Within DFT-r2SCAN, hydrogen at an interfacial interstitial position in the Ti5Si3(0001)/Si(111) contact (0.49·10¹⁴ at./cm²) (remark: the contact is strongly strained; an idealized interface; this method failed its lab check) is found to have a segregation energy relative to bulk silicon of -1.64 eV and an E_seg (relative to bulk Ti5Si3) of 0.55 eV. Within DFT-r2SCAN, Pt substituting for Ti at the C49-TiSi2(010)/Si(001) interface (1.69·10¹⁴ at./cm²) (remark: another sort of site lies lower; the contact is strongly strained; an idealized interface; this method failed its lab check) is found to have an E_seg (bulk C49-TiSi2 → interface) of -2.68 eV. Within DFT-r2SCAN, Al in place of Si at the interface of SiO2 on Si(001), graded model (0.42×10¹⁴ per cm²) (remark: an idealized interface; this method failed its lab check) is found to have a segregation energy relative to bulk silicon of -0.87 eV. Within DFT-HSE06, antimony replacing germanium at the interface between NiGe(001) and Ge(001) (1.03·10¹⁴ at./cm²) (remark: the contact is strongly strained; the reference site may not be converged; an idealized interface; the same calculation in r2SCAN failed its lab check) is found to have a segregation energy relative to bulk germanium of -1.16 eV, an E_seg (relative to bulk NiGe) of -0.67 eV and an energy to move the dopant from the germanium interior to the NiGe interior of -0.49 eV. Within DFT-r2SCAN, TiSi(010)/Si(110) interface with La substituted for Ti (0.8·10¹⁴ at./cm²) (remark: the contact is strongly strained; an idealized interface; this method failed its lab check) is found to have an E_seg (relative to bulk TiSi) of -3.50 eV. hydrogen interstitial at the interface between TiN(001) and InP(001) (1.43·10¹⁴ at./cm²) was studied in DFT-r2SCAN (remark: the contact is strongly strained; an idealized interface; this method failed its lab check on Si and Ge), where its E_seg (relative to bulk InP) equals -1.95 eV, its E_seg (relative to bulk TiN) equals -2.72 eV and its partitioning energy (bulk TiN minus bulk InP) equals 0.77 eV. Within DFT-HSE06, interstitial Na at the SiO2/Si(001) interface, abrupt model (1.69·10¹⁴ at./cm²) (remark: a lone dopant may differ; an idealized interface; this method failed its lab check) is found to have a segregation energy relative to bulk silicon of -2.09 eV. Si(001)/SiO2 interface with a dimer and interstitial Ni (1.69·10¹⁴ at./cm²) was studied in DFT-r2SCAN (remark: another sort of site lies lower; an idealized interface; this method failed its lab check), where its segregation energy relative to bulk silicon equals -0.22 eV and its upward shift of the SiO2 band edges relative to silicon caused by the dopant equals -0.02 eV. Se in place of Si at the interface of Al(001) on Si(001) (1.69×10¹⁴ per cm²) was studied in DFT-HSE06 (remark: the contact is strongly strained; the reference site may not be converged; an idealized interface; the same calculation in r2SCAN failed its lab check), where its segregation energy relative to bulk silicon equals -2.60 eV. SiO2/Si(001) abrupt interface with La substituted for Si (1.69·10¹⁴ at./cm²) was studied in DFT-r2SCAN (remark: a lone dopant may differ; an idealized interface; this method failed its lab check), where its segregation energy relative to bulk silicon equals -2.32 eV. Within DFT-HSE06, Cd in place of Ga at the interface of InAs on GaSb(001) (1.33×10¹⁴ per cm²) is found to have an E_seg (relative to bulk GaSb) of -0.04 eV. Within DFT-HSE06, the Mg-for-Al or Mg-for-Ga substitution at the heterointerface of Al0.5Ga0.5As on (001)-oriented GaAs (1.56·10¹⁴ at./cm²) is found to have an E_seg (relative to bulk GaAs) of 0.02 eV, an E_seg (relative to bulk Al0.5Ga0.5As) of -0.04 eV and a partitioning energy (bulk Al0.5Ga0.5As minus bulk GaAs) of 0.06 eV. substitutional Bi on the Si site at the Ti5Si3(10-11)/Si(001) interface (1.69·10¹⁴ at./cm²) was studied in DFT-r2SCAN (remark: another sort of site lies lower; the contact is strongly strained; a lone dopant may differ; an idealized interface; this method failed its lab check), where its segregation energy relative to bulk silicon equals -0.79 eV, its E_seg (relative to bulk Ti5Si3) equals -1.34 eV and its energy to move the dopant from the silicon interior to the Ti5Si3 interior equals 0.55 eV. Al in place of Ge or Si at the interface of SiO2 on Si0.5Ge0.5(001) (1.62×10¹⁴ per cm²) was studied in DFT-HSE06 (remark: an idealized interface; this method failed its lab check), where its E_seg (relative to bulk Si0.5Ge0.5) equals -0.93 eV. Within DFT-HSE06, tin replacing silicon at the interface between NiSi2(110) and Si(110) (1.59·10¹⁴ at./cm²) (remark: an idealized interface; the same calculation in r2SCAN failed its lab check) is found to have a segregation energy relative to bulk silicon of -0.21 eV, an E_seg (relative to bulk NiSi2) of -0.74 eV, an energy to move the dopant from the silicon interior to the NiSi2 interior of 0.52 eV and an n-SBH shift relative to the undoped interface of -0.06 eV. NiSi(101)/Si(111) interface with Pt substituted for Ni (1.95·10¹⁴ at./cm²) was studied in DFT-r2SCAN (remark: an idealized interface; this method failed its lab check), where its E_seg (relative to bulk NiSi) equals -0.28 eV and its n-SBH shift relative to the undoped interface equals -0.04 eV.